Simulation summary

formula; symmetry; observed; functional; result
rhodochrosite (manganese carbonate); -; bulk modulus = 114 GPa (rhodochrosite, 300 K); r2SCAN+U; bulk modulus B0 110 GPa
Tl2TiI2Cl4; I4/mmm; -; r2SCAN + SOC; r2SCAN+SOC band gap 1.20 eV
ThCoC2; Amm2; -; r2SCAN; bulk modulus B0 196 GPa
Hf4S8Y; R-3m, no. 166; -; r2SCAN; "energy width ΔE of the hyperbolic window 0.64 eV; ⟨ε2^inter⟩ (800–2500 nm) 3.8"
GePuRbS3; P2_1/m, no. 11; -; r2SCAN+rVV10; net spin moment 0.83 μB/atom
Li3Mg2O6Rh; C2/m, no. 12; -; r2SCAN; "closest Rh–O contact distance 1.94 angstrom; closest Mg–O contact distance 2.06 angstrom; closest Li–O contact distance 2.09 angstrom"
Cl18Cs2Gd7Si; R-3, no. 148; -; r2SCAN+rVV10; "closest Gd–Cl contact distance 2.67 angstrom; closest Gd–Si contact distance 2.81 angstrom; closest Cs–Cl contact distance 3.68 angstrom"
AsCaFRu; P4/nmm, no. 129; -; r2SCAN; "Fermi-level DOS projected onto Ca 3d orbitals (per eV per Ca atom) 0.054; Fermi-level DOS projected onto Ru 4d orbitals (per eV per Ru atom) 0.69; Fermi-level DOS projected onto As 4s orbitals (per eV per As atom) 0.001; Fermi-level DOS projected onto As 4p orbitals (per eV per As atom) 0.12; Fermi-level DOS projected onto F 2p orbitals (per eV per F atom) 0.003"